Computed values

* PdPtF<sub>5</sub> in C2/c, Ir<sub>Pt</sub> center, site fraction 1/4: HSE12s (remark: doubtful) net spin magnetic moment per cell 1 μ_B